DFT results

crystal & space group & method & remark & ΔE$_{f}$ [eV atom⁻¹] \\
\hline
VBiF$_{6}$ & R$\bar{3}$ & HSE06 & doubtful: it includes the strain energy of another functional's geometry & -2.90 \\
Mg2GeO4 & Imma & HSE06 & - & -2.47 \\
Pd$_{2}$CaGeSi & P4/nmm & MS1 & - & -0.75 \\
Cu4FeSi2S7 & C2 & WC & not the ground state; doubtful: it includes the strain energy of another functional's geometry & -0.46 \\
Sc$_{2}$SbS & R$\bar{3}$m & r²SCAN & - & -1.56 \\
RuOs$_{3}$Ta$_{12}$ & I4/mmm & vdW-DF-cx & doubtful: it includes the strain energy of another functional's geometry & -0.27 \\
Sn2H4O2SSe & Pc & r²SCAN & doubtful: it includes the strain energy of another functional's geometry & -0.25 \\
Li$_{2}$SiTe$_{3}$ & Imm2 & MS-B86bl & - & -0.54 \\